| Compound | Symmetry | Functional | Result |
|---|---|---|---|
| rhombohedral Ta6GaAl | R-3, no. 148 | r2SCAN | bare Drude plasma energy 4.27 eV; energy of the lowest plasmon mode 19.89 eV; αs (opaque sample) 39 %; visible light transmittance of a 10 nm film 17 %; hyperbolic window width 0.00 eV; mean imaginary part of the interband dielectric function from 800 to 2500 nm 43 |
| ZrCu5Al7 | Imm2 | r2SCAN | bare Drude plasma energy 4.19 eV; minimum Drude plasma frequency over polarization directions 3.57 eV; energy of the lowest plasmon mode 16.66 eV; αs (opaque sample) 38 %; visible light transmittance of a 10 nm film 15 %; hyperbolic window width 0.00 eV |
| tetragonal V2ZnGa | P4/mmm, no. 123 | r2SCAN | bare Drude plasma energy 3.94 eV; minimum Drude plasma frequency over polarization directions 3.87 eV; energy of the lowest plasmon mode 16.10 eV; αs (opaque sample) 49 %; visible light transmittance of a 10 nm film 17 %; hyperbolic window width 0.00 eV |
| monoclinic BaMg3In2 | C2/m, no. 12 | r2SCAN | bare Drude plasma energy 3.47 eV; minimum Drude plasma frequency over polarization directions 2.79 eV; energy of the lowest plasmon mode 10.22 eV; plasmonic figure of merit −ε′/ε″ at 633 nm 0.21; αs (opaque sample) 39 %; visible light transmittance of a 10 nm film 22 % |
| hexagonal Sr2Mg17 | P63/mmc, no. 194 | r2SCAN | bare Drude plasma energy 3.64 eV; minimum Drude plasma frequency over polarization directions 3.51 eV; energy of the lowest plasmon mode 10.37 eV; plasmonic figure of merit −ε′/ε″ at 633 nm 1.6; αs (opaque sample) 19 %; visible light transmittance of a 10 nm film 24 % |
| rhombohedral Y2NiAl6Si4 | R-3m, no. 166 | r2SCAN | bare Drude plasma energy 3.78 eV; minimum Drude plasma frequency over polarization directions 2.25 eV; energy of the lowest plasmon mode 15.77 eV; αs (opaque sample) 49 %; visible light transmittance of a 10 nm film 25 %; hyperbolic window width 0.06 eV |
| monoclinic Ba2Sn3Bi2 | C2/m, no. 12 | r²SCAN+rVV10 | bare Drude plasma energy 3.81 eV; minimum Drude plasma frequency over polarization directions 1.99 eV; energy of the lowest plasmon mode 10.72 eV; plasmonic figure of merit −ε′/ε″ at 633 nm 0.26; αs (opaque sample) 41 %; visible light transmittance of a 10 nm film 27 % |
| tetragonal VH2 | I4/mmm, no. 139 | r2SCAN | bare Drude plasma energy 3.97 eV; minimum Drude plasma frequency over polarization directions 3.89 eV; energy of the lowest plasmon mode 12.82 eV; onset of interband transitions 0.33 eV; αs (opaque sample) 52 %; visible light transmittance of a 10 nm film 24 % |
| cubic YMn7O12 | Im-3, no. 204 | r²SCAN+U | bare Drude plasma energy 2.52 eV; energy of the lowest plasmon mode 1.84 eV; extent of the optically clear region above the plasmon energy 0.00 eV; αs (opaque sample) 67 %; visible light transmittance of a 10 nm film 84 %; mean imaginary part of the interband dielectric function from 800 to 2500 nm 9.9 |
| rhombohedral Sc8P3Te4Se | R-3m, no. 166 | r2SCAN | bare Drude plasma energy 3.02 eV; minimum Drude plasma frequency over polarization directions 1.82 eV; energy of the lowest plasmon mode 17.31 eV; αs (opaque sample) 60 %; visible light transmittance of a 10 nm film 47 %; hyperbolic window width 0.42 eV |
| CaAu8 | I4/mmm | r2SCAN | bare Drude plasma energy 6.05 eV; minimum Drude plasma frequency over polarization directions 5.72 eV; plasmonic figure of merit −ε′/ε″ at 633 nm 1.6; αs (opaque sample) 25 %; visible light transmittance of a 10 nm film 47 %; hyperbolic window width 0.00 eV |
| Y2Ni3B6 | Cmmm | r2SCAN | bare Drude plasma energy 3.26 eV; minimum Drude plasma frequency over polarization directions 2.73 eV; energy of the lowest plasmon mode 18.21 eV; plasmonic figure of merit −ε′/ε″ at 633 nm 0.26; αs (opaque sample) 43 %; visible light transmittance of a 10 nm film 29 % |
| Pd2CuGa8 | C2/m | r2SCAN | bare Drude plasma energy 5.32 eV; minimum Drude plasma frequency over polarization directions 4.13 eV; energy of the lowest plasmon mode 14.19 eV; plasmonic figure of merit −ε′/ε″ at 633 nm 0.40; αs (opaque sample) 29 %; visible light transmittance of a 10 nm film 14 % |
| Mg4GaGe3 | Pmm2 | r2SCAN | bare Drude plasma energy 4.52 eV; minimum Drude plasma frequency over polarization directions 3.98 eV; energy of the lowest plasmon mode 14.48 eV; αs (opaque sample) 46 %; visible light transmittance of a 10 nm film 20 %; hyperbolic window width 0.00 eV |
| hexagonal BaIr3Si2 | P6/mmm, no. 191 | r2SCAN | bare Drude plasma energy 5.18 eV; minimum Drude plasma frequency over polarization directions 2.96 eV; energy of the lowest plasmon mode 12.69 eV; plasmonic figure of merit −ε′/ε″ at 633 nm 0.21; αs (opaque sample) 37 %; visible light transmittance of a 10 nm film 34 % |
| orthorhombic CaAg2ZnGa | Imm2, no. 44 | r2SCAN | bare Drude plasma energy 6.19 eV; minimum Drude plasma frequency over polarization directions 5.69 eV; energy of the lowest plasmon mode 9.91 eV; plasmonic figure of merit −ε′/ε″ at 633 nm 1.1; αs (opaque sample) 25 %; visible light transmittance of a 10 nm film 31 % |